First-principles data

formula, space group, system, method, remark, work function [eV], measured
Au4Cu3, I4/mmm, "(100) surface, 4.4 Å film", HSE, -, 4.55, -
Ta₅Co(100) surface, C2/m, 19.2 Å slab, r²SCAN, -, 4.06, -
Cu₃Sn, -, "(111) slab, approx. thickness 9 Å, Al instead of the outermost Sn", DFT-LDA, -, 4.94, -
Y2ZrAs3, I4/mmm, "(110) surface, 8.4 Å film", r²SCAN, -, 3.47, -
CoSi(100) surface, Pnma, 10.6 Å slab, GGA-PBEsol, -, 4.91, CoSi (P213): work function 4.87 eV (polycrystal)
Ir3ZnGa2, P4/mmm, "(110) surface, 4.3 Å film", r²SCAN, -, 4.98, -
YScSe2, R3m, "(11-20) surface, 5.7 Å film", r²SCAN+SOC, -, 3.09, -
Mg3Y3Zn2Al, -, "(10-10) film, about 13 Å thick (on the ordered crystal's own axes)", optB88-vdW, "doubtful: the cells may differ in a second way, such as a distortion that only some of them made, so their differences needn't come from the stated change", 3.29, -